Calculated properties

When the Al_Hf–Ta_Hf complex in monoclinic HfO2 (charge +1, spin 1/2, about C1 symmetry, nucleus: O with 3 Hf at 2.03 to 2.16 Å, 2.94 Å from the atom with the most spin) is calculated with r²SCAN on HSE06 geometries (remark: a lower, rearranged state exists; in a test radical the isotropic part was over 25% off the all-electron value), the isotropic ¹⁷O hyperfine constant A_iso is -5.04 MHz and the anisotropic ¹⁷O hyperfine coupling constant b (A∥ = a + 2b) is -5.30 MHz.
We ran optB88-vdW//rev-vdW-DF2 on the decomposition of surface-bound CH2CHCHCH to surface-bound CH2CHCCH and hydrogen adatom on Rh(100) (remark: not checked against measurements) and found that its ΔEr (each adsorbed species calculated separately) is -0.25 eV.
When the Sc_Al–Ti_Al complex in AlN (charge -1, spin 1, about Cs symmetry, nucleus: Al with 4 N at 1.85 to 1.92 Å, 3.27 Å from the atom with the most spin, mean of 2 alike) is calculated with DD-PBE0 on HSE06 geometries, the ²⁷Al nuclear quadrupole coupling constant (NQCC) is -4.79 MHz and the Voronoi spin population of the atom is 0.005 electrons.
When H_i near the SiO2/4H-SiC(0001) and (000-1) interfaces (structure model 3) (2.0 Å into the amorphous SiO2 from interface 2, the C face, (000-1), of 4H-SiC against SiO2, bonded to 1 C at charge +1, bonded to 1 C at charge -1, Fermi level at the VBM of 4H-SiC, against H2 molecules) is calculated with r2SCAN (remark: one site in one model; its depth differs with its charge; not checked against measurements), the ΔHf (q = +1) is -0.20 eV.